Computed values

| crystal | space group | case | theory | result |
|---|---|---|---|---|
| Ta3RuN4 | P-6m2, no. 187 | - | LDA (VWN) | density of states within about 0.2 eV of the Fermi level 0.456 states/eV per atom |
| Zr2TiN | P63/mmc, no. 194 | - | DFT-r2SCAN | density of states within about 0.2 eV of the Fermi level 0.775 states/eV per atom |
| Ca2IrCdC | P4/mmm | on the lattice of Ca2IrAgC | HSEsol | density of states within about 0.2 eV of the Fermi level 0.315 states/eV per atom |
| RhAu | I41/amd, no. 141 | constrained to the RhPt lattice | DFT-HSE06 | density of states within about 0.2 eV of the Fermi level 0.457 states/eV per atom; spin polarisation near the Fermi level -49.05 %; largest spin moment on one atom 1.121 μB |
| Y2ZnAl | Imm2 | - | DFT-HSE06 | density of states within about 0.2 eV of the Fermi level 0.531 states/eV per atom; mean Fermi velocity 3.742 10⁵ m/s |
| ScAgPtZn | F-43m, no. 216 | constrained to the ScRhPtZn lattice | MS1 | density of states within about 0.2 eV of the Fermi level 0.422 states/eV per atom; mean Fermi velocity 7.229 10⁵ m/s |
| HfAgGa2 | P4/mmm, no. 123 | - | OFR2 | density of states within about 0.2 eV of the Fermi level 0.312 states/eV per atom; mean Fermi velocity 7.282 10⁵ m/s |
| TiRuGa | Imma, no. 74 | constrained to the ScRuGa lattice | optB88-vdW | density of states within about 0.2 eV of the Fermi level 1.194 states/eV per atom |